{"compound": "(010)-oriented Mg1 Pb2 Se4 Sn1 surface", "space_group": "C2/m, #12", "system": "film 8.3 angstroms in thickness", "method": "WC", "ionization energy [eV]": 4.66}